DFT results

formula & case & method & remark & result \\
\hline
methyl-functionalized amorphous SiO$_{2}$ (model of SiOCH) with 2.8 Si-CH$_{3}$/nm² and 1.4 OH/nm² & reaction O-H* + MoCl5 → O-MoCl4* + HCl, 1.45 nm² surface unit cell & r2SCAN+rVV10 & this method missed its lab check on barriers; one patch of a glass that a learned potential made; the slab may have a lower form & activation barrier relative to the adsorbed state 0.65 eV; transition-state energy relative to the separated reactants -0.15 eV \\
Cl/Si(001)-(2×1), Cl-covered everywhere but the reaction site & reaction H* + H* → H2(g) (recombinative desorption) at the two atoms of one dimer (Si-H and Si-H), surface cell area 2.36 nm² & HSE06-D3(BJ)//r2SCAN+rVV10 with a ωB97M-V cluster correction & r2SCAN+rVV10 missed its lab check on barriers & reaction barrier 2.85 eV; reverse reaction barrier relative to the adsorbed product state 0.63 eV \\